First-principles data

## CdCo2InPd2Sc2 (P4mm)
r2SCAN meta-GGA results
largest atomic moment: 1.48 μB
magnetisation: 0.00 T
size of the spin polarisation at Fermi level: 0.00 %
lead of parallel spins over the best other order: -26 meV per magnetic atom

## GaV (P4/mmm)
r2SCAN meta-GGA results
largest atomic moment: 1.09 μB
magnetisation: 0.00 T
size of the spin polarisation at Fermi level: 0.00 %

## NbTi2V (Fm-3m)
r2SCAN meta-GGA results
largest atomic moment: 2.07 μB
magnetisation: 0.28 T
size of the spin polarisation at Fermi level: 10 %

## AcFe2Ge2 (C2/m)
r2SCAN meta-GGA results
largest atomic moment: 2.74 μB
magnetisation: 0.00 T
size of the spin polarisation at Fermi level: 0.00 %
lead of parallel spins over the best other order: -58 meV per magnetic atom

## PtTe5TiY (P4/nmm)
r²SCAN+rVV10 results
largest atomic moment: 1.32 μB
magnetisation: 0.00 T
size of the spin polarisation at Fermi level: 0.00 %
lead of parallel spins over the best other order: -55 meV per magnetic atom

## Au2Ti (I4/mmm)
r2SCAN meta-GGA results
largest atomic moment: 0.65 μB
magnetisation: 0.00 T
size of the spin polarisation at Fermi level: 0.00 %
lead of parallel spins over the best other order: -18 meV per magnetic atom

## Cl6Cs2Mn (Fm-3m)
r²SCAN+U+rVV10 results
largest atomic moment: 3.17 μB
magnetisation: 0.00 T
lead of parallel spins over the best other order: -2 meV per magnetic atom

## FeO6Sc3 (Pna21)
HSE06 hybrid DFT results
largest atomic moment: 3.80 μB
magnetisation: 0.00 T
lead of parallel spins over the best other order: -131 meV per magnetic atom

## CuMnSe4V (P4122)
r²SCAN+rVV10 results
largest atomic moment: 3.53 μB
magnetisation: 0.42 T
size of the spin polarisation at Fermi level: 95 %
lead of parallel spins over the best other order: 35 meV per magnetic atom

## Mn2PRu (P4/mmm)
r2SCAN meta-GGA results
largest atomic moment: 3.43 μB
magnetisation: 0.00 T
size of the spin polarisation at Fermi level: 0.00 %
lead of parallel spins over the best other order: -160 meV per magnetic atom

## Ni2O4Sr (P21/m)
r²SCAN+U results
remark: the magnetic order is undecided
largest atomic moment: 0.99 μB
magnetisation: 0.14 T
lead of parallel spins over the best other order: -2 meV per magnetic atom

## Ni8Pt3Zn (P4/mmm)
DFT (PBEsol) results
remark: the magnetic order is undecided
largest atomic moment: 0.66 μB
magnetisation: 0.40 T
size of the spin polarisation at Fermi level: 60 %
lead of parallel spins over the best other order: 4 meV per magnetic atom

## Ga2O4V (Imma)
r²SCAN+U+rVV10 results
largest atomic moment: 2.14 μB
magnetisation: 0.00 T
size of the spin polarisation at Fermi level: 0.00 %
lead of parallel spins over the best other order: -123.2 meV per magnetic atom

## Co18H24Nd13 (P4/mmm)
r2SCAN meta-GGA results
remark: 4f moments left out; the magnetic order is undecided
largest atomic moment: 2.06 μB
magnetisation: 0.52 T
size of the spin polarisation at Fermi level: 45 %
lead of parallel spins over the best other order: 0.0 meV per magnetic atom

## N2OSc2V (P-3m1)
r2SCAN meta-GGA results
remark: the magnetic order is undecided
largest atomic moment: 1.62 μB
magnetisation: 0.00 T

## CoFeN4Sr4 (P21/m)
r2SCAN meta-GGA results
remark: the magnetic order is undecided
largest atomic moment: 1.71 μB
magnetisation: 0.04 T
size of the spin polarisation at Fermi level: 48 %

## Cr2FePdPtTe4 (P3m1)
r2SCAN meta-GGA results
remark: the magnetic order is undecided
largest atomic moment: 3.33 μB
magnetisation: 0.15 T
size of the spin polarisation at Fermi level: 45 %
lead of parallel spins over the best other order: -198 meV per magnetic atom

## Cr3NiGe4 (R3)
r2SCAN meta-GGA results
largest atomic moment: 2.74 μB
magnetisation: 0.00 T
size of the spin polarisation at Fermi level: 0.00 %
lead of parallel spins over the best other order: -55 meV per magnetic atom

## Cu2F6Fe (C2/c)
r²SCAN+U results
largest atomic moment: 3.57 μB
magnetisation: 0.11 T

## Mn2O5Sn2 (P21/c)
r²SCAN+U+rVV10 results
largest atomic moment: 4.08 μB
magnetisation: 0.00 T
lead of parallel spins over the best other order: -28 meV per magnetic atom

## Ir3Mg2MnNb2 (Pn-3m)
r2SCAN meta-GGA results
remark: the magnetic order is undecided
largest atomic moment: 3.51 μB
magnetisation: 0.04 T
size of the spin polarisation at Fermi level: 41 %
lead of parallel spins over the best other order: -67 meV per magnetic atom

## Co16Mn7Si8Ti (Fm-3m)
r2SCAN meta-GGA results
largest atomic moment: 3.15 μB
magnetisation: 1.23 T
size of the spin polarisation at Fermi level: 100 %
lead of parallel spins over the best other order: 51 meV per magnetic atom

## RuSbTc5 (P4/mmm)
r2SCAN meta-GGA results
remark: the magnetic order is undecided
largest atomic moment: 0.48 μB
magnetisation: 0.21 T
size of the spin polarisation at Fermi level: 30 %
lead of parallel spins over the best other order: 2 meV per magnetic atom

## CeNb2Sb4 (P4/mmm)
r²SCAN+rVV10 results
remark: the magnetic order is undecided
largest atomic moment: 0.98 μB
magnetisation: 0.02 T
size of the spin polarisation at Fermi level: 22 %